Crystal & Symmetry & Theory & Atomic volume [A^3/atom] \\
\hline
NaBi2OS2Cl & P4/nmm & r2SCAN+rVV10 & 21.8 \\